Computed values

Ta4Si3N8 (P63/mmc) by r²SCAN => computed band gap 0.5 eV
TiO2 (C2/m) by r²SCAN => computed band gap 2.7 eV; vs experiment: TiO2 (phase not stated): band gap 3.0 eV (298 K)
Ni8OSe15 (Cm) by HSE06 => computed band gap 0.0 eV
aluminum niobium oxide (AlNb3O6) (P6322) by DD-RSH-CAM with spin-orbit coupling => computed band gap 2.1 eV
barium palladium boride (Ba3Pd7B2) (R-3m) by r²SCAN => computed band gap 0.0 eV
IrSiTe (P21/c) by r2SCANh => computed band gap 1.6 eV
CdZnS2 (R32) by HSE06 => computed band gap 2.6 eV
Al3RuO6 (R3) by HSE06 => computed band gap 2.3 eV
AgInGeS4 (Pnma) by r²SCAN => computed band gap 0.5 eV
Sr5O2(AsO4)2 (P21) by HSEsol => computed band gap 4.3 eV
magnesium zinc selenide (MgZn3Se4) (I-42m) by HSE06 => computed band gap 2.7 eV
WO2(SO4) (P21/c) by HSE06+D3 => computed band gap 3.8 eV
lithium aluminum carbide (LiAlC) (Fddd) by r²SCAN => computed band gap 1.4 eV
yttrium niobium oxide (YNb3O9) (P21) by HSE06 => computed band gap 4.5 eV
CdAl2SiSb4 (I-42m) by an optimally tuned hybrid with spin-orbit coupling => computed band gap 1.3 eV
KZr2N2Se2 (R-3m) by r²SCAN => computed band gap 0.0 eV
Mg15Ga4O21 (Cm) by HSE06 => computed band gap 4.9 eV
ZrPdAu2 intermetallic (Pmmn) by r²SCAN => computed band gap 0.0 eV
Y3AsTe3 (I4132) by r2SCAN+rVV10 => computed band gap 0.3 eV
Ca3ZnO4 (I-43m) by r²SCAN => computed band gap 3.8 eV
Zn12ScZrTi4O7N11 (Pc) by HSE06 => computed band gap 3.0 eV
stannous sulfide (Pnma) by HSE06+D3 => computed band gap 0.9 eV; vs experiment: band gap 1.1 eV (herzenbergite, indirect)
ZnAlNS (Pca21) by r²SCAN => computed band gap 3.1 eV
Cu5Ga3Te6I2 (I-43m) by HSE06 => computed band gap 1.5 eV